## elementary step AlH(CH3)2* → AlH(CH3)* + CH3* on θ-CuAl2(001) with Al termination
optB88-vdW//rev-vdW-DF2 results
remark: this method puts whole depositions too far uphill
reaction energy with each species adsorbed separately: -0.15 eV

## adsorbed Ru atom on Ru/Si-terminated RuSi(211) (CsCl structure), ideal cut
RPBE results
remark: the same calculation in r2SCAN missed its lab check on pure metals' adatoms; its lowest form is Ru on Si's site plus Si adatom; uses lower magnetic states in which it wasn't relaxed; this ideal face wouldn't be stable in equilibrium
E_m∥, migration barrier in the [01-1] direction: 1.65 eV
effective diffusion barrier along [01-1], formation energy plus migration barrier, stoichiometric crystal at 300 °C: 3.51 eV
hopping barrier along [01-1] measured from the deepest metastable state on the hop path: 1.57 eV

## aqueous [Ta(HCO3)(OH)4(H2O)], distorted octahedral, singlet, ligand bound by 1 O, protonated at O; ligand, in any protonation state: carbonate
B3LYP-D4/C-PCM with no outer waters results
harmonic wavenumber of the highest-frequency mode: 3828 1/cm

## wurtzite-phase Al0.67Sc0.33N(0001) layer between two platinum (111) contacts held at the same potential, 8 cation planes thick, ordered alloy with zigzag chains of the rarer cation, at -2% biaxial strain, fcc Pt strained to fit the film, abrupt single-domain model
r2SCAN+rVV10 results
remark: not checked against measurements
film-center-to-bulk ratio of out-of-plane polarization: 101 %

## AlN(10-10), with one F on each top Al and one H on each top N, after adsorbing 2.2 HF per nm², 0.93 nm² cell
HSE06//r2SCAN+rVV10 results
remark: a rebuilt layer, which a real surface needn't reach
vacuum potential energy step change from the unmodified surface, relative to the deep-slab potential: -1.40 eV

## IGZO (InGaZnO4) [P2/m], Hf_In–V_Ga center, Ga and Zn ordered in rows, charge -2, on the In site with 6 O at 2.15 to 2.21 Å
r²SCAN results
net atomic charge from Bader analysis for one O atom 3.1 Å from the center of the defect: -1.32 e
⟨q_Bader⟩ over 2 O atoms at 3.2 Å from the defect centre: -1.26 e
net atomic charge from Bader analysis for one O atom 3.3 Å from the center of the defect: -1.33 e
net atomic charge from Bader analysis for one O atom 3.9 Å from the center of the defect: -1.33 e
net atomic charge from Bader analysis for one Zn atom 3.9 Å from the center of the defect: 1.31 e
net atomic charge from Bader analysis for one O atom 4.0 Å from the center of the defect: -1.29 e

## decomposition of adsorbed Ir(CH2CHCH2)(CO)3 to adsorbed Ir(CH2CHCH2)(CO)2 and adsorbed CO on the Ir(111) surface
harmonic transition-state theory on RPBE//rev-vdW-DF2 results
remark: a bond is so stretched that an adsorbate may be little more than its pieces; a ligand is bound by another atom than usual; it probably has a faster way to split
log₁₀ of the forward rate constant k_f (s⁻¹) at 200 °C: 13.0
log₁₀ of the forward rate constant k_f (s⁻¹) at 300 °C: 13.1
log₁₀ of the forward rate constant k_f (s⁻¹) at 400 °C: 13.1

## Mo (110), bare, reaction Mo(NMe2)4 → C8H23MoN4* + H* (by C-H scission; Mo(NMe2)4 = tetrakis(dimethylamido)molybdenum) at a full inhibitor layer of butanethiol (bound by BuSH → C4H9S* + ½ H2; 5.9 per nm²), less one molecule per cell,, 1.54 nm² cell
optB88-vdW//r2SCAN+rVV10 results
remark: not checked against measurements; a product has no bond to the surface, and might desorb
E(adsorbed products) − E(separated reactants): 0.50 eV

## bare NiAl (110) substrate, C atom (bonded to 3 H and C) of intact adsorbed EtSH, coverage 1.08 per nm²
r2SCAN ΔSCF on r2SCAN+rVV10 geometries results
remark: its lab check passed, but had no case like this; the hole is probably overscreened in this small cell; a charge-transfer final state, so the main line may lie higher
E_B(C 1s) (E_F = 0, calibrated to one experimental line): 285.92 eV

## Si2N2O [Cmc21], O on N's site next to a vacancy of Si, charge -2, spin 1/2, about C1 symmetry, nucleus: N with 2 Si at 1.63 to 1.64 Å, 2.93 Å from the atom with the most spin
PBEsol on HSE06 geometries results
¹⁴N Fermi contact hyperfine constant: 22.8 MHz
b(¹⁴N) in A∥ = a + 2b: 3.95 MHz
¹⁴N NQCC: -1.26 MHz
net unpaired spin inside the atomic Voronoi polyhedron: 0.089 electrons

## rhombohedral LaAlO3 [R-3c], vacancy of Al next to a vacancy of O, in its lowest form at each charge
DD-r2SCAN results
remark: rough, as the host's stress is far from linear; not checked against measurements
relaxation volume of the defect with charge -3, electron chemical potential at the VBM: 6.7 Å³
relaxation volume (charge state -3, electron reservoir at the CBM): 10.7 Å³
rate of change of the formation energy with equibiaxial tensile strain in (001), charge -3, Fermi level at the top of the valence band: -109 meV/%
strain sensitivity of the defect formation energy under [100] uniaxial tensile stress, signed minimum over orientations (q = -3, Fermi level at VBM): -99 meV/%
maximum strain derivative of the defect formation energy over orientations, uniaxial tension along [100], charge state -3, Fermi level at the VBM: 13 meV/%

## W (110), bare, bis(tert-butylimido)bis(dimethylamido)molybdenum adsorbed on a full inhibitor layer of butanethiol (bound by BuSH → C4H9* + S* + ½ H2; 2.7 per nm²), less one molecule per cell,, 1.48 nm² cell, gas at 10 Pa
transition-state theory on r2SCAN+rVV10 results
remark: not checked against measurements; with estimated vibrations
log₁₀ of the equilibrium fractional surface coverage of the undissociated molecule at 250 °C, reactions excluded: -6.3

## SiO2/Si0.75Ge0.25(001) strained to Si, Si dangling bond (backed by two Si and one Ge, a model of the Pb1 centre) near the interface, 1.0 Å into the Si0.75Ge0.25 from interface 1, total charge 0, reaction: Si• + HF → Si-F + H
LC-ωPBE + transition-state theory with a kT/h prefactor results
remark: one path at one site in one model; a route with other bond changes is lower; an end point may not be fully relaxed; more than one step, with one saddle converged; the path dips below its start; not checked against measurements
log10 of the ZPE-corrected forward rate constant in s⁻¹ at 125 °C: -12.0
log10 of the ZPE-corrected forward rate constant in s⁻¹ at 400 °C: -1.6

## P4mm BaTiO3(001) slab between two SrO-terminated SrRuO3(001) electrodes held at the same potential, 21 cation planes thick, ending in TiO2, cubic perovskite SrRuO3 strained to fit the film, abrupt single-domain model
PBEsol on r2SCAN+rVV10 geometries results
remark: the same calculation in r2SCAN+rVV10 missed its lab check; a band edge may be pinned at the Fermi level; includes any change in the interface's bonding
change in electron Schottky barrier height on polarization reversal (P away from minus toward the electrode): 0.77 eV

## process Zr(SiH3)Cl3(g) + e⁻ → Zr(SiH3)Cl2(g) + Cl⁺(g) + 2e⁻
r2SCAN-D4//ωB97X-D3(BJ) results
remark: not checked against measurements
thermodynamic threshold energy at 0 K: 18.20 eV

## vacuum-separated ZrO2 (011) slab containing 8 cation planes and constructed from the non-centrosymmetric orthorhombic structure (space group Pca2_1), polar axis c, with 1 H2O taken up on each face and 1 × (H⁺ taken off on the positive face and H⁺ added on the negative face) per 38 Å² cell
r2SCAN on r2SCAN+rVV10 geometries results
remark: not checked against measurements; rough, as the bare film leaves this phase
E_ads(H2O) per cell vs. the bare slab (negative = favourable): -2.341 eV